| Crystal | Space group | Case | Functional | Result |
|---|---|---|---|---|
| Mo4GaS8 | F-43m | - | PBE | magnetic moment 0.07 Bohr magnetons per atom |
| CaCu5-type YCu5 | - | neutral Y vacancy defect, supercell of 36 atoms | optB88-vdW | mean density of states in a window of roughly ±0.4 eV centred on EF 0.497 states/eV per atom |